Computed values

a free-standing (100) film of 6 cation layers cut from monoclinic (P21/c) HfO2, with 1 × (O replaced by 2 F) on each face per 27 Å² cell | r²SCAN+rVV10 (remark: not checked against measurements) | surface energy (mean of both faces, relative to the crystal and free HF and H2O at 0 K): 0.64 J/m2 | relative energy ΔE with the bulk m-phase (P21/c) and isolated HF and H2O at 0 K as reference states: 180.5 meV per cation | formation energy of the F-substituted slab from the clean slab and HF with loss of H2O, per O replaced by 2 F (negative if favourable): -2.656 eV | absolute vacuum-level difference between the two surfaces: 0.00 eV | change in ionization potential relative to the bare film (from the bulk VBM, averaged over both surfaces): 1.17 eV
a free-standing (-101) film of 8 cation layers cut from monoclinic (P21/c) Hf0.5Zr0.5O2, Hf and Zr in alternate planes, with 1 × (3 O replaced by 2 N) on each face per 35 Å² cell | PBEsol on r²SCAN+rVV10 geometries (remark: not checked against measurements) | surface energy (mean of both faces, relative to the crystal and free NH3 and H2O at 0 K): 3.25 J/m2 | relative energy ΔE with the bulk m-phase (P21/c) and isolated NH3 and H2O at 0 K as reference states: 888.4 meV per cation | reaction energy per 3 O replaced by 2 N in the bare film, consuming NH3 and releasing H2O (negative if favorable): 4.039 eV | absolute vacuum-level difference between the two surfaces: 0.01 eV
substrate-free ZrO2 film 6 cation layers thick, cut parallel to the (100) plane of the non-polar Pbcn crystal, indexed on a 5.0 × 5.6 × 5.2 Å cell, at +1.5% biaxial strain, bare | PBEsol on r²SCAN+rVV10 geometries (remark: not checked against measurements; the Pbcn crystal isn't quite a minimum) | surface energy (mean of both faces, relative to the equally strained crystal): 1.74 J/m2 | energy above the unstrained bulk P21/c phase: 704.1 meV per cation | absolute vacuum-level difference between the two surfaces: 0.00 eV